Simulation summary

AuNaI$_{3}$ [No. 12]; DFT (PBEsol) (remark: doubtful); electron band mass: 0.29 m_0
B$_{3}$PAsSb [No. 8], neutral antimony vacancy, 36-site supercell; DFT-LDA; theoretical maximum gap around the Fermi energy: 0.245 eV; theoretical HOMO-LUMO gap: 0.000 eV
Nb4W2RuCu [R-3m], neutral Nb vacancy (next to 3 Cu, 1 Ru and 4 W), 32-atom cell; r2SCAN meta-GGA; average displacement of first-nearest-neighbor atoms away from the defect site: -0.042 Å; max. displacement of host atoms: 0.100 Å
PtCoGe$_{2}$ [No. 11], gold-on-cobalt substitution, 1 in every 8 substituted; r2SCAN meta-GGA; D(E) averaged from about 0.4 eV below to about 0.4 eV above E$_{F}$: 0.304 states/eV per atom
BiK$_{3}$O$_{4}$(110) [No. 2], 7.6-Å-thick slab; HSE06 hybrid DFT; electron affinity: 2.45 eV
Sn$_{3}$In$_{5}$Au$_{4}$ [No. 121]; r2SCAN meta-GGA; lattice constant a: 6.657 Å; c: 13.14 Å
Mn$_{2}$YGeSi, (100) surface slab, thickness ~8 Å, Cr replacing the outermost Mn atoms; DFT (PBEsol); D(E) averaged from about 0.2 eV below to about 0.2 eV above E$_{F}$: 0.641 states/eV per atom; spin polarization near E$_{F}$: -27.16 %; maximum local spin moment: 2.603 μB
Al$_{2}$RuHf$_{6}$ [No. 189]; DFT-LDA; D(E) averaged from about 0.4 eV below to about 0.4 eV above E$_{F}$: 0.965 states/eV per atom
AlGa$_{4}$InP$_{6}$ [No. 5]; HSE06 hybrid DFT; theoretical maximum gap around the Fermi energy: 2.283 eV; theoretical HOMO-LUMO gap: 2.283 eV
Sn$_{3}$GaPt$_{12}$ [No. 123], neutral antisite gallium on the tin sublattice (site 2 of 2), 32-site supercell; r2SCAN meta-GGA; average displacement of first-nearest-neighbor atoms away from the defect site: -0.035 Å; max. displacement of host atoms: 0.073 Å
Ti8PdNi3 [P4/mmm], neutral Pd-on-Ti antisite (site 2 of 4), 48-atom cell; DFT (PBEsol); average displacement of first-nearest-neighbor atoms away from the defect site: 0.017 Å; max. displacement of host atoms: 0.220 Å
AuCuAg$_{4}$N$_{2}$Te$_{8}$ [No. 81]; r2SCAN meta-GGA; D(E) averaged from about 0.4 eV below to about 0.4 eV above E$_{F}$: 0.472 states/eV per atom
Y2PtAl [P4/mmm]; LDA (VWN); theoretical electronic band gap: 0.00 eV
Ga$_{8}$RhSc$_{2}$ [No. 65], yttrium-on-scandium substitution, 1 in every 6 substituted; r2SCAN meta-GGA; substitutional energy: -0.08 eV
Sr2SnO4 [P42/ncm], Cd substituting for Sr, 1 in 8; HSE06 hybrid DFT; lattice constant a: 5.750 Å; c: 12.46 Å; mean distance between the dopant and its 7 nearest neighbours: 2.596 Å; per-atom volume change ΔV/V$_{0}$: -1.193 %
Cu$_{2}$NbZrSi$_{4}$ [No. 99], neutral antisite copper on the silicon sublattice (next to 4 Cu and 4 Zr), 32-site supercell; HISS; D(E) averaged from about 0.4 eV below to about 0.4 eV above E$_{F}$: 0.236 states/eV per atom